Computed values

| Crystal | System | Functional | Remark | Result |
|---|---|---|---|---|
| NH2/Ir(100) | - | rev-vdW-DF2 | this method missed its lab check | formation energy (against NH3(g) and H2(g)) -1.09 eV |
| HCO/Rh(211) (methylcyclopentadienyl precoverage 1.7 nm⁻²) | lateral cell area: 1.78 nm² | optB88-vdW//rev-vdW-DF2 | the same calculation in rev-vdW-DF2 missed its lab check on clean surfaces; the layer rearranges into a lower form than its reference | formation energy (against CH4(g), H2O(g) and H2(g)) 0.90 eV |
| SiHI2 adsorbed on Si-terminated CoSi2(111) precovered with 0.7 iPr-dad per nm² | 1.49 nm² cell, iPr-dad: 1,4-diisopropyl-1,4-diazabutadiene | rev-vdW-DF2 | this method missed its lab check on clean surfaces | formation energy (against HI(g), SiH4(g) and H2(g)) -2.97 eV |
| atomic H on Si-terminated IrSi(011) (b < a < c setting) with 5.1 F per nm² preadsorbed | lateral cell area: 1.57 nm² | rev-vdW-DF2 | this method missed its lab check on clean surfaces | formation energy (against H2(g)) -0.59 eV; change in adsorption energy from the clean surface (positive if weaker) -0.23 eV |
| interstitial oxygen near the interface between amorphous Al2O3 and the underlying amorphous In3GaZn2O8 | 2.4 Å into the amorphous In3GaZn2O8 from interface 1, bonded to 2 Ga + 1 O at charge +2, bonded to 2 Ga + 1 Zn at charge -2, Fermi level at the VBM of amorphous In3GaZn2O8, against O2 molecules | HSE06 hybrid DFT | one site in one model; the defect moves or rebonds away from this site; not checked against measurements | formation energy (charge +1) 0.15 eV; formation energy (charge 0) 1.26 eV |
| Hf(HCl)(NH2)Cl adsorbed on the Hf/N-terminated HfN(100) surface | - | r²SCAN+rVV10//rev-vdW-DF2 | the same calculation in rev-vdW-DF2 missed its lab check; some starts fell apart, so it may be short-lived | formation energy (against Hf(s), HCl(g), NH3(g) and H2(g)) -4.22 eV |
| SiHCl2 on EtCp-precovered (1.9 nm⁻²) Co/Si-terminated CoSi(100) | lateral cell area: 1.56 nm² | optB88-vdW//rev-vdW-DF2 | the same calculation in rev-vdW-DF2 missed its lab check on clean surfaces | formation energy (against HCl(g), SiH4(g) and H2(g)) -2.93 eV |
| atomic H adsorbed on Al-terminated θ-CuAl2(001) precovered with 1.1 iPr-amd per nm² | 1.83 nm² cell, iPr-amd: N,N'-diisopropylacetamidinate | optB88-vdW//rev-vdW-DF2 | the same calculation in rev-vdW-DF2 missed its lab check on clean surfaces | formation energy (against H2(g)) -0.25 eV |